Simulation summary

Ni substituting for Al at the Σ3 (112)[1-10] symmetric tilt grain boundary in CsCl-type RuAl, 4.59 at/nm² of solute; PBEsol + Landauer transport (remark: the same calculation in r2SCAN missed its lab check on pure metals' clean boundaries; a lower, rearranged form isn't counted; the solute changed the boundary's structure; may not be converged); impurity-induced excess boundary resistance (resistance × area): 0.565 fΩ m²; ASR (area-specific resistance): 1.19 fΩ m²; R̄: 61.9 %; Landauer conductance per unit cross-sectional area: 0.5215 ×10¹⁵ S/m²
one Cu atom on free-standing pristine monolayer 1H-MoS2, at 6% biaxial tension, where it lands, in a periodic sheet of 81 atoms; HSE06+rVV10 on r2SCAN+rVV10 geometries (remark: the spin state depends on the k-mesh); highest occupied level relative to vacuum on the atom side: -5.47 eV; E_LUMO − E_vac (atom side): -5.02 eV
intermediate in the aqueous cleavage of the Si-O bond of Si(OH)2F-OSi(OH)3 (a cluster model of SiO2) by water (helped by ethylenediamine), 3 further explicit waters, etchant at 1 mol/L, associative path; at this point: adduct; ωB97M-V/SMD//B3LYP-D4; Si-O WBO (bond to leaving group): 0.55; IAO partial charge of the central Si: 1.90 e; IAO partial charge of the leaving oxygen atom: -1.04 e
gas-phase reaction AlMe2Et → AlHMe2 + C2H4; transition-state theory on ωB97M-V//PBE0-D3(BJ) (remark: not checked against measurements); log10 of the first-order rate coefficient at the high-pressure limit, in s⁻¹, at 200 °C: -3.0; log10 of the first-order rate coefficient at the high-pressure limit, in s⁻¹, at 300 °C: -0.4; log10 of the first-order rate coefficient at the high-pressure limit, in s⁻¹, at 400 °C: 1.5
LiBi (P4/mmm); PBEsol + Boltzmann transport (remark: the same calculation in r2SCAN missed its lab check); ρ_a(295 K), phonon-limited: 7.50 μΩ-cm; phonon-limited electrical resistivity along c at 295 K: 19.3 μΩ-cm; directionally averaged electron-phonon resistivity at 295 K: 9.42 μΩ-cm
isolated Kr⁰–Xe⁰ atom pair, lowest state identified, atoms colliding head-on, vs. initial relative kinetic energy; scalar-relativistic Hartree-Fock (remark: the same calculation in r2SCAN missed its lab check on noble gases' repulsion below 80 eV); closest-approach distance at 1 eV: 2.932 Å; closest-approach distance at 3 eV: 2.552 Å; closest-approach distance at 10 eV: 2.116 Å; closest-approach distance at 30 eV: 1.699 Å; closest-approach distance at 100 eV: 1.284 Å; closest-approach distance at 300 eV: 0.966 Å
isolated Re⁰–Hg⁰ atom pair, lowest potential curve found, separated-atom asymptote set to zero; scalar-relativistic ωB97M-V (remark: not checked against measurements; lacks spin-orbit coupling, which matters here); pair interaction energy at an interatomic distance of 1.2 Å: 136.1 eV; pair interaction energy at an interatomic distance of 1.3 Å: 89.56 eV; pair interaction energy at an interatomic distance of 1.4 Å: 60.01 eV; pair interaction energy at an interatomic distance of 1.5 Å: 40.93 eV; pair interaction energy at an interatomic distance of 1.6 Å: 28.00 eV; pair interaction energy at an interatomic distance of 1.8 Å: 13.08 eV
amorphous oxide with a metal composition of In:Ga:Zn = 5:1:3, Zn atom (bonded to 5 O at 1.98 to 2.35 Å), quenched sample no. 1, free of defects; r2SCAN meta-GGA (remark: such values missed their lab check; a learned potential made the glass; the sign means little, as η is near 1); ⁶⁷Zn NMR quadrupolar coupling parameter C_Q: 18.1 MHz; EFG tensor asymmetry: 0.95
ZnEt2 adsorbed on bare Cu(111), coverage 0.67 per nm², intact; RPA@PBEsol//r2SCAN+rVV10 (remark: not checked against measurements; at best metastable, as a reacted form is lower in r2SCAN+rVV10); adsorption energy, negative when adsorption is favourable: -0.48 eV
amorphous Ga-Zn oxide (Ga:Zn = 1:1), O atom (bonded to 2 Ga and 1 Zn; 2.99 Å from the defect) at an O vacancy (charge 0; the missing O was bonded to 2 Ga and 1 Zn; nearest metals Zn at 1.6 Å, Ga at 1.6 Å, Ga at 2.7 Å, Zn at 3.7 Å and Ga at 3.7 Å); LAK on r2SCAN geometries (remark: such values missed their lab check; a learned potential made the glass); oxygen-17 quadrupolar coupling C_Q: 5.55 MHz
the gas-phase dissociative electron attachment e⁻ + PCl2(NEt2) → PCl(NEt2)⁻ + Cl; B2GP-PLYP-D3(BJ)//ωB97X-D3(BJ) (remark: not checked against measurements); thermochemical threshold at 0 K: 2.25 eV
amorphous oxide with a metal composition of In:Ga:Zn = 5:1:6, O atom (bonded to 1 In and 2 Zn; 3.16 Å from the defect) at interstitial H (charge -1; as a hydroxyl; nearest metals Zn at 2.5 Å, In at 2.6 Å, In at 2.6 Å, Ga at 2.7 Å and Zn at 2.9 Å); r2SCAN meta-GGA (remark: such values missed their lab check; a learned potential made the glass; it may ionize in a larger cell; metals trap two of the electrons, and in HSE06 such forms are almost never as stable as charge +1); oxygen-17 quadrupolar coupling C_Q: 5.29 MHz; EFG tensor asymmetry: 0.13